Simulation summary

According to PBEsol on HSE06 geometries, the Ir_i defect in wurtzite gallium nitride (charge +2, spin 1/2, about Cs symmetry) (remark: this charge is never the stable one) has a combined contribution of all gallium atoms to the net spin magnetisation of 0.06 electrons, a combined contribution of all iridium atoms to the net spin magnetisation of 0.46 electrons and a combined contribution of all nitrogen atoms to the net spin magnetisation of 0.49 electrons.